Simulation summary

formula, theory, remark, result
Al₀.₄₃Na₀.₂₉Si₀.₂₈O₁.₃₅ glass, r2SCAN+rVV10, a learned potential made the glass, harmonic specific heat at 500 K 1.02 J/(g K); harmonic specific heat at 600 K 1.07 J/(g K)
amorphous Fe52Cr25B23, DFT (r2SCAN), a learned potential made the glass, harmonic specific heat at 100 K 0.238 J/(g K); harmonic specific heat at 150 K 0.343 J/(g K); harmonic specific heat at 200 K 0.407 J/(g K); harmonic specific heat at 250 K 0.449 J/(g K); harmonic specific heat at 300 K 0.476 J/(g K); harmonic specific heat at 400 K 0.508 J/(g K)
"an amorphous solid of 72.2% SiO2, 27.8% Na2O by moles", r2SCAN+rVV10, a learned potential made the glass, harmonic specific heat at 100 K 0.358 J/(g K); harmonic specific heat at 150 K 0.523 J/(g K); harmonic specific heat at 200 K 0.648 J/(g K); harmonic specific heat at 250 K 0.746 J/(g K); harmonic specific heat at 300 K 0.826 J/(g K); harmonic specific heat at 400 K 0.944 J/(g K)
"silicon calcium oxynitride glass (Ca/(Si+Ca) = 0.43, N/(N+O) = 0.31)", r2SCAN+rVV10, a learned potential made the glass, harmonic specific heat at 500 K 0.900 J/(g K); harmonic specific heat at 600 K 0.948 J/(g K)
amorphous Si57Ca24Ba19 oxide, r2SCAN+rVV10, a learned potential made the glass, harmonic specific heat at 500 K 0.697 J/(g K); harmonic specific heat at 600 K 0.731 J/(g K)
amorphous Al66Ca20Si14 oxynitride with 17% N, r2SCAN+rVV10, a learned potential made the glass, harmonic specific heat at 500 K 0.962 J/(g K); harmonic specific heat at 600 K 1.01 J/(g K)
glassy Co₀.₆Ti₀.₁₉Si₀.₀₇B₀.₁₄, DFT (r2SCAN), a learned potential made the glass, harmonic specific heat at 100 K 0.233 J/(g K); harmonic specific heat at 150 K 0.333 J/(g K); harmonic specific heat at 200 K 0.391 J/(g K); harmonic specific heat at 250 K 0.428 J/(g K); harmonic specific heat at 300 K 0.451 J/(g K); harmonic specific heat at 400 K 0.478 J/(g K)
Zr₀.₅₇Al₀.₃₃Hf₀.₁O₁.₈₃₅ glass, r2SCAN+rVV10, a learned potential made the glass, harmonic specific heat at 500 K 0.574 J/(g K); harmonic specific heat at 600 K 0.596 J/(g K)
Al₀.₅₁Si₀.₂₅Zr₀.₂₄O₁.₇₄₅ glass, r2SCAN+rVV10, a learned potential made the glass, harmonic specific heat at 100 K 0.213 J/(g K); harmonic specific heat at 150 K 0.351 J/(g K); harmonic specific heat at 200 K 0.468 J/(g K); harmonic specific heat at 250 K 0.562 J/(g K); harmonic specific heat at 300 K 0.637 J/(g K); harmonic specific heat at 400 K 0.742 J/(g K)
Al₀.₅₉Sr₀.₃₁Si₀.₁O₁.₃₉₅ glass, r2SCAN+rVV10, a learned potential made the glass, harmonic specific heat at 100 K 0.244 J/(g K); harmonic specific heat at 150 K 0.365 J/(g K); harmonic specific heat at 200 K 0.463 J/(g K); harmonic specific heat at 250 K 0.541 J/(g K); harmonic specific heat at 300 K 0.603 J/(g K); harmonic specific heat at 400 K 0.690 J/(g K)
Si₀.₉₂Sr₀.₀₈O₁.₉₂ glass, r2SCAN+rVV10, a learned potential made the glass, harmonic specific heat at 500 K 0.904 J/(g K); harmonic specific heat at 600 K 0.963 J/(g K)
In₀.₁₈Ge₀.₃Te₀.₅₂ glass, r2SCAN+rVV10, a learned potential made the glass, harmonic specific heat at 500 K 0.227 J/(g K); harmonic specific heat at 600 K 0.228 J/(g K)
amorphous Ta39Zr38Hf23 oxide, r2SCAN+rVV10, a learned potential made the glass, harmonic specific heat at 500 K 0.390 J/(g K); harmonic specific heat at 600 K 0.404 J/(g K)
Ge₀.₃₁Sb₀.₃Se₀.₃₄S₀.₀₅ glass, r2SCAN+rVV10, a learned potential made the glass, harmonic specific heat at 100 K 0.205 J/(g K); harmonic specific heat at 150 K 0.241 J/(g K); harmonic specific heat at 200 K 0.258 J/(g K); harmonic specific heat at 250 K 0.267 J/(g K); harmonic specific heat at 300 K 0.272 J/(g K); harmonic specific heat at 400 K 0.278 J/(g K)
Ta₀.₈₂Zr₀.₁Si₀.₀₈O₂.₄₁ glass, r2SCAN+rVV10, a learned potential made the glass, harmonic specific heat at 500 K 0.374 J/(g K); harmonic specific heat at 600 K 0.389 J/(g K)
Al₀.₅₅La₀.₂₉Nb₀.₁₆O₁.₆₆ glass, r2SCAN+rVV10, a learned potential made the glass, harmonic specific heat at 100 K 0.194 J/(g K); harmonic specific heat at 150 K 0.296 J/(g K); harmonic specific heat at 200 K 0.378 J/(g K); harmonic specific heat at 250 K 0.442 J/(g K); harmonic specific heat at 300 K 0.492 J/(g K); harmonic specific heat at 400 K 0.558 J/(g K)
glassy Zr₀.₇₂Fe₀.₂₈, DFT (r2SCAN), a learned potential made the glass, harmonic specific heat at 500 K 0.302 J/(g K); harmonic specific heat at 600 K 0.304 J/(g K)
amorphous Fe81B12Ni7, DFT (r2SCAN), a learned potential made the glass, harmonic specific heat at 500 K 0.470 J/(g K); harmonic specific heat at 600 K 0.477 J/(g K)
amorphous Ge35S65, r2SCAN+rVV10, a learned potential made the glass, harmonic specific heat at 500 K 0.514 J/(g K); harmonic specific heat at 600 K 0.522 J/(g K)
glassy Fe₀.₆Co₀.₂Si₀.₀₆B₀.₁₄, DFT (r2SCAN), a learned potential made the glass, harmonic specific heat at 100 K 0.236 J/(g K); harmonic specific heat at 150 K 0.334 J/(g K); harmonic specific heat at 200 K 0.391 J/(g K); harmonic specific heat at 250 K 0.426 J/(g K); harmonic specific heat at 300 K 0.449 J/(g K); harmonic specific heat at 400 K 0.475 J/(g K)
Ta₀.₈₉Y₀.₁₁O₂.₃₉ glass, r2SCAN+rVV10, a learned potential made the glass, harmonic specific heat at 100 K 0.132 J/(g K); harmonic specific heat at 150 K 0.193 J/(g K); harmonic specific heat at 200 K 0.239 J/(g K); harmonic specific heat at 250 K 0.274 J/(g K); harmonic specific heat at 300 K 0.300 J/(g K); harmonic specific heat at 400 K 0.335 J/(g K)
Si₀.₉₄Ge₀.₀₆O₂ glass, r2SCAN+rVV10, a learned potential made the glass; the cells have voids, harmonic specific heat at 500 K 0.933 J/(g K); harmonic specific heat at 600 K 0.995 J/(g K)
"silicon calcium oxynitride glass (Ca/(Si+Ca) = 0.32, N/(N+O) = 0.23)", r2SCAN+rVV10, a learned potential made the glass, harmonic specific heat at 100 K 0.263 J/(g K); harmonic specific heat at 150 K 0.414 J/(g K); harmonic specific heat at 200 K 0.537 J/(g K); harmonic specific heat at 250 K 0.637 J/(g K); harmonic specific heat at 300 K 0.719 J/(g K); harmonic specific heat at 400 K 0.840 J/(g K)
glassy Mo₀.₆₅Ni₀.₃₅, DFT (r2SCAN), a learned potential made the glass, harmonic specific heat at 500 K 0.294 J/(g K); harmonic specific heat at 600 K 0.296 J/(g K)